First-principles data

With r2SCAN+rVV10, we obtain for the (110) face of tetragonal V4MoMn5 (space group P4/mmm, tetragonal) (film 8.1 angstroms in thickness) a work function of 4.87 eV.